First-principles data

* reaction Mo(C6H6)* → Mo(cyclo[CCHCHCHCHCH])* + H* on Mo(321): harmonic transition-state theory on r2SCAN+rVV10//rev-vdW-DF2 (remark: the same calculation in rev-vdW-DF2 missed its lab check on barriers; the barrier may be far too high, as the path may not begin at the reactant's lowest pose) log₁₀ of the forward rate constant k_f (s⁻¹) at 200 °C 3.0, log₁₀ of the forward rate constant k_f (s⁻¹) at 300 °C 4.9, log₁₀ of the forward rate constant k_f (s⁻¹) at 400 °C 6.2, log10 k_b (s⁻¹ per site, unit coverages) at 300 °C 0.0
* cyclo[C(CF3)CHC(CF3)OSiHO]* → cyclo[C(CF3)CHC(CF3)OSiO]* + H* on Ir(211): harmonic transition-state theory on RPBE//rev-vdW-DF2 (remark: the saddle is mainly another motion than the bond's breaking) log₁₀ of the forward rate constant k_f (s⁻¹) at 200 °C 8.3, log₁₀ of the forward rate constant k_f (s⁻¹) at 300 °C 9.1, log₁₀ of the forward rate constant k_f (s⁻¹) at 400 °C 9.7, log10 k_b (s⁻¹ per site, unit coverages) at 300 °C 3.1
* decomposition of adsorbed RuH(PF2)(PF3)2 to adsorbed RuH(PF2)(PF3) and adsorbed PF3 on the Ru(0001) surface: harmonic transition-state theory on RPBE//rev-vdW-DF2 (remark: an earlier saddle may be higher) log₁₀ of the forward rate constant k_f (s⁻¹) at 200 °C 2.4, log₁₀ of the forward rate constant k_f (s⁻¹) at 300 °C 4.2, log₁₀ of the forward rate constant k_f (s⁻¹) at 400 °C 5.5, log10 k_b (s⁻¹ per site, unit coverages) at 300 °C 3.5
* reaction cyclo[C(CH3)CHC(CH3)OSiO]* → SiOC(CH3)(CHC(CH3)(O))* on Rh(111): harmonic transition-state theory on optB88-vdW//rev-vdW-DF2 (remark: the same calculation in rev-vdW-DF2 missed its lab check on barriers) log₁₀ of the forward rate constant k_f (s⁻¹) at 200 °C 6.2, log₁₀ of the forward rate constant k_f (s⁻¹) at 300 °C 7.0, log₁₀ of the forward rate constant k_f (s⁻¹) at 400 °C 7.5, lg(k_rev/s⁻¹) at 300 °C 10.3